Calculated properties

Task: estimate the rev-vdW-DF2//r²SCAN+rVV10 result for the etch step (*O)SiF3 + HF(g) + H2O(g) → *OH + H2O(g) + SiF4(g) (HF breaking the last Si-O back bond, with H2O as the proton's relay; once the site has reacted with 1 HF) on amorphous SiO2 with 4.1 OH per nm² (at a site where one Si atom starts bonded to F at 1.56, F at 1.57, F at 1.57, O at 1.59 Å, 1.45 nm² cell) (remark: not checked against measurements; one patch of a glass that a learned potential made; one site of one small amorphous model; the surface is metastable, as it has a lower form).
Answer: co-adsorption energy of both molecules before reaction (negative if bound) -1.28 eV, reaction energy (from the separated reactants to the separated products) -0.19 eV, reaction energy (from the separated reactants to the adsorbed products, before desorption) -0.96 eV and desorption energy of both gaseous products 0.77 eV